Calculated properties

1. ZnO, Na_Zn-V_O, charge 0, spin 1/2, about Cs symmetry, nucleus: Zn with 3 O at 1.93 to 1.94 Å, with the most spin, mean of 2 alike: hybrid DFT (HSE06) (remark: this charge is never the stable one; the isotropic part lacks core polarization) smallest-magnitude principal value of the ⁶⁷Zn hyperfine tensor 101 MHz, intermediate-magnitude principal value of the ⁶⁷Zn hyperfine tensor 101 MHz, ⁶⁷Zn principal hyperfine coupling constant (largest in magnitude) 122 MHz